Computed values

[DFT-r2SCAN] Pd2Sn2Te5Se3 in P1 (remark: doubtful: it includes the strain energy of another functional's geometry): mixing enthalpy with respect to P21/c PdSnSe4 and P21/c PdSnTe4 = 14.81 meV atom⁻¹